First-principles data

Calculations on GdFe5Ge7 [Imm2, no. 44] with PBE+U yield a formation energy per atom of -0.14 eV per atom.

With SevenNet-l3i5 (machine-learned potential), we obtain for TaMoS3Se [P3m1, no. 156] (remark: doubtful: it includes the strain energy of another functional's geometry) a formation energy per atom of -0.88 eV per atom.

With DFT-r2SCAN, we obtain for Ti2CrN3 [P-3m1, no. 164] (remark: doubtful: it includes the strain energy of another functional's geometry) a formation energy per atom of -1.55 eV per atom.

Calculations on ReSSe [P-3m1, no. 164] with DFT (LDA) yield a formation energy per atom of -0.33 eV per atom.